DFT results

According to r2SCAN+rVV10, Sr3RbN8 [P4/nmm] has an E_f of -0.57 eV/atom.
At the a learned potential (on structures that it relaxed and DFT didn't) level, NbTa4C5 [I4/m] (ion: H, by: interstitial, directions: 1) shows a ML-potential diffusion barrier for interstitial hydrogen along the most favourable path of 0.39 eV.
At the r2SCAN level, the (0001) surface of SrPd4B [P6/mmm] shows a surface energy γ of 1.22 J/m².
At the r2SCANh level, TcZn3Mg12Te16 [I-43m] shows a calculated band gap of 2.53 eV.
According to r2SCAN+U, Ce2O(PO4)2 [Cmce] has an E_f of -3.13 eV/atom.
At the r2SCAN+rVV10 level, Sn2Rh3ScSr [P4/nmm] shows a cell volume per atom of 20.1 Å³/atom.
At the a search for hops corrected in HSE06 (with a learned potential, which alone relaxed some or all structures) level, M'-type dysprosium tantalate (ion: Cu, by: interstitial, directions: 1) shows a HSE06 migration barrier of interstitial Cu along the lowest-energy path of 0.7 eV.
According to r2SCAN+rVV10, a neutral V(Cd) center in Zn7Cd3Cl16 [P-1] (Cd-rich conditions) has a formation energy E_f of 0.40 eV.